We ran r²SCAN on Cu7GaSi2 (space group I4/mmm) and found that its formation enthalpy is -0.01 eV per atom.
We ran r²SCAN on CNa4O4 (space group P1) and found that its conduction-band effective mass at 4° to the b direction is 0.51 m0, its electron effective mass along an axis tilted 9 degrees from [101] is 0.55 m0 and its effective mass of electrons at an angle of 23° to the normal of the (100) plane is 0.69 m0.
We ran r²SCAN on IrPtZnGa (space group Pmmm) and found that its shear modulus is 74.7 GPa, its Young's modulus is 201 GPa, its Poisson's ratio σ is 0.35, its ρ is 15.5 g/cc, its inverse volume compressibility is 219 GPa and its universal anisotropy index A^U is 1.4.
When CaP3Ru4 (space group P4/mmm) is calculated with r²SCAN, the position of the reflectivity dip is 560 nm and the reflectivity at the dip is 39 %.
We ran r²SCAN on Ga4NiSr (space group Cmcm) and found that its reflectivity (450 nm) is 62 %, its reflectivity (550 nm) is 68 %, its reflectivity (633 nm) is 71 % and its reflectivity (650 nm) is 71 %.
Experiment gives Cu2O5S (C2/m) a density of 4.171 g/cm³ (dolerophanite, 298 K, X-ray density, X-ray diffraction). We ran r²SCAN on Cu2O5S (space group C2/m) and found that its energy above hull (E_hull) is 17 meV atom⁻¹, its cohesive energy is 4.21 eV per atom and its ρ is 4.17 g/cc.
We ran r²SCAN on CdCs2F6Rb (space group Fm-3m) and found that its n(Cs 5p) per atom summed over filled states is 6.0, its occupied Cs 5p band center relative to the Fermi level is -5.60 eV, its n(Rb 4p) per atom summed over filled states is 5.9, its occupied Rb 4p band center relative to the Fermi level is -7.54 eV, its n(Cd 4d) per atom summed over filled states is 9.7 and its occupied Cd 4d band center relative to the Fermi level is -5.72 eV.
We ran r²SCAN+rVV10 on Cs2Hg3I8·H2O (space group Cm) and found that its average electron effective mass is 0.35 m0.
When C18H20Ag2N4O6S2 (space group P-1) is calculated with r²SCAN+rVV10 shifted to the HSE06 gap, the 589 nm refractive index along an indicatrix axis inclined at 28° to b is 1.63, the n(589 nm) at 45° from the a axis is 1.89 and the principal refractive index at 589 nm (axis inclined 44° to c) is 1.92.
When FrLiPo (space group P4/nmm) is calculated with r²SCAN+rVV10 shifted to the HSE06 gap, the long-wavelength index of refraction is 2.33, the electronic dielectric constant is 5.44, the n at 589 nm is 2.65, the long-wavelength birefringence is 0.031, the 589 nm birefringence is 0.076 and the threshold energy for direct absorption of 1 per micrometer is 2.02 eV.
When Ga3InSr3 (space group C2/m) is calculated with r²SCAN, the shear modulus is 23.1 GPa, the Young's modulus is 57.3 GPa, the Poisson's ratio σ is 0.24, the ρ is 4.78 g/cc, the inverse volume compressibility is 36.6 GPa and the universal anisotropy index A^U is 0.58.
When CFe2Ge2Zr2 (space group C2/m) is calculated with r²SCAN, the Bader volume averaged over Zr sites is 13.9 Å^3, the Bader volume averaged over Fe sites is 11.8 Å^3, the Bader volume averaged over Ge sites is 19.6 Å^3 and the Bader volume averaged over C sites is 12.6 Å^3.
When C14H17BrN2 (space group P21) is calculated with HSE, the calculated band gap E_g is 4.75 eV.
When AgPd2Sn (space group Fm-3m) is calculated with r²SCAN, the n(Pd 4d) per atom summed over filled states is 9.4, the occupied Pd 4d band center relative to the Fermi level is -3.07 eV, the n(Ag 4d) per atom summed over filled states is 9.8, the occupied Ag 4d band center relative to the Fermi level is -4.87 eV, the n(Sn 5s) per atom summed over filled states is 1.4 and the occupied Sn 5s band center relative to the Fermi level is -8.20 eV.
We ran r²SCAN on SrPdAgSi2 (space group I-4m2) and found that its V/N is 19.2 Å^3/atom.
Experiment gives SrCu2SiS4 (trigonal) a band gap of 3.4 eV. We ran r²SCAN on SrCu2SiS4 (space group I222) and found that its calculated band gap E_g is 1.13 eV.
When MoW2 (space group I4/mmm) is calculated with r²SCAN, the d_NN(W–Mo) is 2.74 angstrom.
We ran r²SCAN on Ba4Ca4Sr (space group I4/mmm) and found that its electronic density of states at the Fermi level N(E_F) is 1.04 per eV per atom.
We ran r²SCAN on AgCoSc4 (space group F-43m) and found that its shear modulus is 26.2 GPa, its Young's modulus is 70.7 GPa, its Poisson's ratio σ is 0.35, its ρ is 4.84 g/cc, its inverse volume compressibility is 78.6 GPa and its universal anisotropy index A^U is 0.03.
We ran r²SCAN on Sr5Sn3 (space group I4/mcm) and found that its reflectivity (450 nm) is 52 %, its reflectivity (550 nm) is 52 %, its reflectivity (633 nm) is 50 % and its reflectivity (650 nm) is 48 %.
When MgFeV(P2O7)2 (space group P1) is calculated with r²SCAN+U, the average net Bader charge per Mg atom is 1.78 e, the average net Bader charge per Fe atom is 2.06 e, the average net Bader charge per V atom is 2.07 e, the average net Bader charge per P atom is 3.89 e and the average net Bader charge per O atom is -1.53 e.
When PdSi (space group P4/nmm) is calculated with r²SCAN, the interband ε_2 at 3 eV is 17 and the interband ε_2 at 5 eV is 8.8.
We ran r²SCAN on CuPdTi (space group Pnma) and found that its plasma frequency ω_p is 3.41 eV, its root-mean-square Fermi velocity is 3.80 ×10⁵ m/s, its bulk resistivity × electron mean free path is 17.6 ×10⁻¹⁶ Ω m², its ħω_p,min is 3.03 eV, its ω_p,max is 3.97 eV and its ρλ product along the best axis is 13.8 ×10⁻¹⁶ Ω m².
When La5YIn3 (space group P63/mcm) is calculated with r²SCAN, the net spin moment is 0.24 Bohr magnetons per atom.
We ran r²SCAN+rVV10 on C18H18Cu3N18Na2O6 (space group P-1) and found that its hole effective mass at 4° from the c axis is 3.5 m0 and its m_h* (15° from b*) is 7.6 m0.
When MgAgZn4 (space group F-43m) is calculated with r²SCAN, the abs. cross section per particle volume (small sphere in water, 400–700 nm) is 7.7 μm²/μm³ and the abs. cross section per particle volume (small sphere in water, 700–1350 nm) is 3.0 μm²/μm³.
We ran r²SCAN shifted to the HSE06 gap on Nd2O6Rb3Sm (space group C2/m) (remark: 4f levels left out) and found that its threshold energy for direct absorption of 1 per micrometer is 4.95 eV, its calculated energy difference ΔE (absorption onset minus band gap) is 0.08 eV, its threshold energy for direct absorption of 10 per micrometer is 5.33 eV, its 589 nm absorption coefficient due to k-conserving transitions is 0.00 per μm and its ideal solar cell efficiency for a 0.5 μm thick absorber with direct absorption only is 0.0 %.
We ran r²SCAN on CaLaNi2As2 (space group P-3m1) and found that its interband ε_2 at 0.5 eV is 41, its interband ε_2 at 0.75 eV is 30, its interband ε_2 at 1 eV is 15, its interband ε_2 at 1.25 eV is 13, its interband ε_2 at 1.5 eV is 9.2 and its interband ε_2 at 2 eV is 13.
When ZnP2O6 (amorphous) is measured, the refractive index is 1.526 (at 546.1 nm). When ZnP2O6 (space group Cc) is calculated with r²SCAN shifted to the HSE06 gap, the long-wavelength index of refraction is 1.56, the electronic dielectric constant is 2.44, the n at 589 nm is 1.57, the long-wavelength birefringence is 0.012, the 589 nm birefringence is 0.012 and the ν_d is 80.
When Ga4LaNi2Ru (space group R-3m) is calculated with r²SCAN, the V/N is 16.6 Å^3/atom.
When Ca2GaIr2 (space group C2/c) is calculated with r²SCAN, the formation enthalpy is -0.64 eV per atom.
We ran r²SCAN+rVV10 on Ca2SbS (space group R-3m) and found that its n(Sb 5s) per atom summed over filled states is 1.8, its occupied Sb 5s band center relative to the Fermi level is -8.72 eV, its n(Sb 5p) per atom summed over filled states is 4.4, its occupied Sb 5p band center relative to the Fermi level is -1.74 eV, its n(S 3p) per atom summed over filled states is 5.4 and its occupied S 3p band center relative to the Fermi level is -3.63 eV.